Calculated properties

Task: estimate the rev-vdW-DF2 result for the elementary step CoH* → Co* + H* on the (110) surface of CoAl with mixed Al/Co termination.
Answer: Co-H distance in the transition state (breaking bond) 2.21 Å, magnitude of the transition state's imaginary frequency (rigid slab) 426 cm-1 and net Bader charge on the adsorbate in the transition state -0.69 e

Task: estimate the rev-vdW-DF2 result for the surface reaction CoH(PF₃)_ads → Co(PF₃)_ads + H_ads on CoSi(100), Co/Si termination.
Answer: Co-H distance in the transition state (breaking bond) 2.88 Å, magnitude of the transition state's imaginary frequency (rigid slab) 441 cm-1, net Bader charge on the adsorbate in the transition state -0.55 e and zero-point correction to the forward barrier -0.05 eV